Simulation summary

crystal, symmetry, case, method, remark, result
Fe5BSi2, I4/mcm, -, r2SCAN, -, bulk modulus 191 GPa
C18H4F4N4Te4, P-1, -, MS1, -, hole mass (harmonic mean over directions) 2.074 m_e
SrNi3B, Imma, -, HSE06, -, bulk modulus 99 GPa
Ir7Zn, Fm-3m, -, HSE06, without LO-TO splitting, top optical phonon 214 cm-1
Sr2IrCd2, C2/m, -, MACE-MPA-0 (machine-learned potential), -, lowest optical phonon at the zone centre (negative if imaginary) 33.79 cm⁻¹
Ir2ZnAl, P4_2/mmc, -, r2SCAN, -, energy of formation -0.68 eV/atom
SmNaO2, R-3m, -, PBEsol, -, volume 17.8 Å³/atom
Tl2YBiS4, P2/m, with the lattice vectors of K2YBiS4, PET-OMAD-S (machine-learned potential), -, bulk modulus 46 GPa
C22H12Se4, P-1, -, r2SCAN+rVV10, -, hole mass (harmonic mean over directions) 2.309 m_e
Zr3CdC, Cmcm, -, PBEsol, -, calculated band gap 0.00 eV
Fe2AgGa3, P4/mmm, -, PBEsol, -, elastic constant C13 120.5 GPa; elastic constant C33 160.8 GPa; elastic constant C44 50.63 GPa; largest spin moment on one atom 0.431 μB; Poisson's ratio (Hill average) 0.337; longitudinal speed of sound in a polycrystal 4.901 km/s
C18H10S4, P-1, external pressure of 8 GPa, DD-RSH-CAM, -, calculated band gap 1.00 eV
Ru2As3P, Pm, under biaxial strain of +2.4% in the (001) plane, PET-OMAD-S (machine-learned potential), -, volume 16.6 Å³/atom
InAl3Sb2As2, R3m, -, MACE-MPA-0 (machine-learned potential), -, volume 27.8 Å³/atom
Y2Mn2Ga2B, C2/m, -, r2SCAN, -, volume 16.7 Å³/atom
HfCrAl6, P4/mmm, ferromagnetic alignment, PBEsol, -, density of states within about 0.4 eV of the Fermi level 0.434 states/eV per atom; spin polarisation near the Fermi level 6.60 %; largest spin moment on one atom 1.842 μB